Simulation summary

| formula | symmetry | case | theory | remark | zirconium-91 principal hyperfine coupling (smallest in magnitude) [MHz] | intermediate-magnitude principal value of the ⁹¹Zr hyperfine tensor [MHz] | largest-magnitude principal value of the ⁹¹Zr hyperfine tensor [MHz] |
|---|---|---|---|---|---|---|---|
| monoclinic zirconium dioxide | - | Ga_Zr-C_O associate, charge +2, spin 1/2, on the O site with 3 Zr at a mean 2.09 Å, about C1 symmetry, nucleus: Zr with 6 O at 2.02 to 2.28 Å and 1 C at 2.68 Å, 2.68 Å from the atom with the most spin | HSE06 | the isotropic part is numerically unsure by about 3 MHz; the isotropic part lacks core polarization | 4.17 | 12.0 | -16.8 |
| ordered Hf₀.₅Zr₀.₅O₂ | Pc, #7 | Hᵢ-Y_Hf associate, polar orthorhombic phase, Hf and Zr in alternate (001) planes, charge -1, spin 1/2, about C1 symmetry, nucleus: Zr with 7 O at 2.03 to 2.30 Å, 3.55 Å from the atom with the most spin | HSE06 | hardly checked against measurements for such a metal; this charge is never the stable one; much of the isotropic part may be the PAW potential's error; the isotropic part is numerically unsure by about 3 MHz; the orbital term is left out, and may be large; the isotropic part lacks core polarization | -10.5 | -11.6 | -13.2 |